Task: estimate the r²SCAN+U result for Fe<sub>5</sub>(BO<sub>3</sub>)<sub>4</sub> (P-1).
Answer: magnetic energy difference ΔE = E<sub>other</sub> − E<sub>FM</sub> (lowest-energy other order) -44 meV per magnetic atom

Task: estimate the r2SCAN result for Hf13Mo3N16 (Pm-3m).
Answer: density 12.94 g/cm^3, energy above the lowest-energy combination of other phases 139 meV/atom, cohesion energy 7.09 eV/atom and DOS at the Fermi level 0.26 per eV per atom

Q: What does r2SCAN give for a (2 1 0)-oriented surface of NaCu<sub>3</sub>Ga<sub>2</sub>Nb<sub>2</sub>O<sub>12</sub> (Pn-3)?
A: The surface energy is 1.25 J/m2.

Task: estimate the r2SCAN result for TlScSiSeS<sub>3</sub> (P2<sub>1</sub>).
Answer: formation energy per atom -1.20 eV/atom

Q: What does r2SCAN give for the (001) surface of Zr3Pt2CuInSn2 (Imm2) (remark: may be polar)?
A: The surface energy is 1.84 J/m2.

Q: What does r2SCAN give for ScRu<sub>3</sub>Al<sub>2</sub> (P-3m1) (remark: the magnetic order is undecided)?
A: The magnetic moment per atom is 0.07 Bohr magnetons per atom.

Q: What does r2SCAN give for UHf2C3 (P-3m1)?
A: The formation energy per atom is -0.80 eV/atom.

Task: estimate the r²SCAN+rVV10 result for CaSn<sub>2</sub>O<sub>3</sub> (Pnma).
Answer: V/N 17.9 A^3/atom

Task: estimate the r²SCAN+U result for CuTa16Mo7O48 (P1) (remark: the magnetic order is undecided).
Answer: magnetic moment per atom 0.04 Bohr magnetons per atom

Task: estimate the r2SCAN result for Co<sub>3</sub>Ni<sub>3</sub>Pt<sub>8</sub> (C2/m).
Answer: density 16.61 g/cm^3, energy above the lowest-energy combination of other phases 47 meV/atom, cohesion energy 5.35 eV/atom and DOS at the Fermi level 0.79 per eV per atom

Task: estimate the r2SCAN result for ZrZnGa<sub>2</sub> (P4/mmm).
Answer: bulk modulus 112 GPa

Q: What does r²SCAN+rVV10 give for BiHgO2Cl (P21/m)?
A: The density is 8.25 g/cm^3, the energy above the lowest-energy combination of other phases is 34 meV/atom and the cohesion energy is 3.11 eV/atom.

Q: What does r2SCAN give for Cs<sub>3</sub>SiF<sub>7</sub> (P4/mbm)?
A: The density is 4.42 g/cm^3, the energy above the lowest-energy combination of other phases is -6 meV/atom and the cohesion energy is 4.50 eV/atom.

Task: estimate the r2SCAN result for Ir<sub>24</sub>Zn<sub>13</sub>Si<sub>11</sub> (P-3m1).
Answer: formation energy per atom -0.45 eV/atom

Q: What does r2SCAN give for the (101) surface of Ni6Zn2C (P4/mmm)?
A: The surface energy is 2.23 J/m2.

Q: What does r²SCAN+U give for a (0 1 1)-oriented surface of Li<sub>2</sub>FeAlO<sub>4</sub> (Pc) (remark: may be polar)?
A: The surface energy is 1.46 J/m2.

Task: estimate the r²SCAN+rVV10 result for KBaSb (F-43m).
Answer: magnetic moment per atom 0.00 Bohr magnetons per atom

Q: What does r²SCAN+rVV10 give for Li<sub>2</sub>VF<sub>6</sub> (P-1)?
A: The V/N is 10.1 A^3/atom.

Q: What does r2SCAN give for Ca2Ta4C5 (P-3m1)?
A: The V/N is 13.7 A^3/atom.

Q: What does r2SCAN give for a (10-11)-oriented surface of Zr<sub>2</sub>SiAs (P6<sub>3</sub>/mmc)?
A: The surface energy is 1.46 J/m2.

Q: What does r2SCAN give for CsSc<sub>3</sub>Zr<sub>2</sub>N<sub>6</sub> (P-3m1)?
A: The formation energy per atom is -1.78 eV/atom.

Task: estimate the r2SCAN result for NbMn<sub>2</sub>Co<sub>4</sub>Bi<sub>4</sub> (P4/mmm).
Answer: largest local moment 4.06 μB, saturation magnetisation μ_0M_s 0.60 T, magnitude of the spin polarisation P at the Fermi energy 25 % and magnetic energy difference ΔE = E<sub>other</sub> − E<sub>FM</sub> (lowest-energy other order) 16 meV per magnetic atom

Experiment gives CaGeO3 (Pnma) a density of 5.17 g/cm³ (perovskite).
Q: What does HSE06 give for CaGeO<sub>3</sub> perovskite (Pnma)?
A: The computed minimum direct energy gap is 3.98 eV, the density is 5.17 g/cm^3 and the energy above the lowest-energy combination of other phases is 95 meV/atom.

Task: estimate the r2SCAN result for CsCuHfSe<sub>3</sub> (Cmcm).
Answer: density 6.33 g/cm^3, energy above the lowest-energy combination of other phases -19 meV/atom and cohesion energy 4.40 eV/atom